Computed values

* ordered Hf₀.₂₅Zr₀.₇₅O₂ (space group P422): MACE-MPA-0 (machine-learned potential) (remark: doubtful: the cell and its end members may not have kept one structure) mixing enthalpy with respect to P4/nbm ZrO₂ and P4/nbm HfO₂ 3.270 meV atom⁻¹